First-principles data

Formula	Method	Remark	Result
Ni₃Si on top of Si(111), with Zr segregated at the interface	r2SCAN with HSE06 band edges	this method failed its lab check	Φ_Bn 0.50 eV; Φ_Bp 0.62 eV
interface between Ir(001) and Si₂N₂O(110)	r2SCAN+rVV10 with HSE06 band edges	-	Φ_Bn 4.38 eV
GaN with an a-La₀.₆Si₀.₄O₁.₀₃N₀.₄₄ overlayer	r2SCAN with hybrid band edges	a learned potential made the glass; this method failed a lab check: barrier for electrons	conduction band discontinuity (La₀.₆Si₀.₄O₁.₀₃N₀.₄₄ relative to GaN) 1.692 eV
Hf₅Te₄(110)/TiO₂(100) [P4₂/mnm] interface	r2SCAN+rVV10 with HSE06 band edges	this method failed a lab check: a barrier's change between two metals on one substrate	Φ_Bn 0.45 eV; Φ_Bp 2.93 eV